Simulation summary

When L-Mg2NF is calculated with r2SCAN-L, the theoretical maximum gap around the Fermi energy is 2.664 eV and the theoretical HOMO-LUMO energy gap ΔEHL is 2.664 eV.
When GaAlAsSb (R3m) is calculated with hybrid DFT (HSE06), the theoretical maximum gap around the Fermi energy is 0.471 eV and the theoretical HOMO-LUMO energy gap ΔEHL is 0.471 eV.
We ran vdW-DF2 on a Cl substitutional on O (ClO) (site 4 of 4) in SrCaSn2O6 (Pmn2_1) (site fraction 1/24) and found that its theoretical maximum gap around the Fermi energy is 1.928 eV and its theoretical HOMO-LUMO energy gap ΔEHL is 0.000 eV.
When InGa3P2As2 (R3m) is calculated with r2SCAN+D3(BJ), the theoretical maximum gap around the Fermi energy is 0.712 eV and the theoretical HOMO-LUMO energy gap ΔEHL is 0.712 eV.
When a Cr substitutional on Ga (CrGa) in rock-salt GaN (site fraction 1/27) is calculated with TASK, the theoretical maximum gap around the Fermi energy is 1.855 eV and the theoretical HOMO-LUMO energy gap ΔEHL is 1.855 eV. When undoped GaN (wurtzite, P63mc) is measured, the band gap is 3.4 eV (at Γ).
We ran hybrid DFT (HSE06) on a neutral Na vacancy (site 3 of 3) in Na2SO3 (P-3) (36-atom cell) and found that its theoretical maximum gap around the Fermi energy is 4.671 eV, its theoretical HOMO-LUMO energy gap ΔEHL is 1.761 eV, its M_tot per cell is 1 μB and its largest single-site spin moment (m_max) is 0.141 μB.
We ran hybrid DFT (HSE06) on a Zn substitutional on Cu (ZnCu) in BaCuPS4 (I-4) (site fraction 1/4) and found that its theoretical maximum gap around the Fermi energy is 3.035 eV and its theoretical HOMO-LUMO energy gap ΔEHL is 0.000 eV.
We ran hybrid DFT (HSE06) on Cd2STe (Pm) and found that its theoretical maximum gap around the Fermi energy is 0.962 eV and its theoretical HOMO-LUMO energy gap ΔEHL is 0.962 eV.
We ran TM on a La substitutional on Zr (LaZr) in K2Ag2ZrTe4 (C222) (site fraction 1/4) and found that its theoretical maximum gap around the Fermi energy is 1.413 eV and its theoretical HOMO-LUMO energy gap ΔEHL is 0.000 eV.
We ran TASK on a Te substitutional on S (TeS) (site 1 of 3) in ordered ZnS0.5Se0.5 (Pmm2) (site fraction 1/6) and found that its theoretical maximum gap around the Fermi energy is 3.014 eV and its theoretical HOMO-LUMO energy gap ΔEHL is 3.014 eV.
When Mg2SiO4 (I-42d) is calculated with hybrid DFT (HSE06), the theoretical maximum gap around the Fermi energy is 6.214 eV and the theoretical HOMO-LUMO energy gap ΔEHL is 6.214 eV. When Mg2SiO4 (forsterite, Pnma) is measured, the band gap is 8.8 eV.
We ran r2SCAN+D3(BJ) on a Sn substitutional on Zn (SnZn) in B4 ZnO (site fraction 1/18) and found that its theoretical maximum gap around the Fermi energy is 1.108 eV and its theoretical HOMO-LUMO energy gap ΔEHL is 1.108 eV. Experiment gives undoped ZnO (P63mc) a band gap of 3.4 eV (298 K).
We ran hybrid DFT (HSE06) on an O substitutional on F (OF) (10-fold site) in K2ThF6 (P-62m) (with 8.33% oxygen) and found that its theoretical maximum gap around the Fermi energy is 3.894 eV, its theoretical HOMO-LUMO energy gap ΔEHL is 3.894 eV, its M_tot per cell is 1 μB and its largest single-site spin moment (m_max) is 0.917 μB.
When Zr substituting for Nb in NbCoGe (F-43m) (1 in 8) is calculated with r2SCAN+rVV10, the theoretical maximum gap around the Fermi energy is 1.236 eV and the theoretical HOMO-LUMO energy gap ΔEHL is 0.000 eV.
We ran DD-r2SCANH on Pb substituting for Ge in GeSi4C4Sn (I-4) (1 in 4) and found that its theoretical maximum gap around the Fermi energy is 1.492 eV and its theoretical HOMO-LUMO energy gap ΔEHL is 1.492 eV.
When Al2BP2As (P3m1) is calculated with DFT (PBEsol), the theoretical maximum gap around the Fermi energy is 0.493 eV and the theoretical HOMO-LUMO energy gap ΔEHL is 0.493 eV.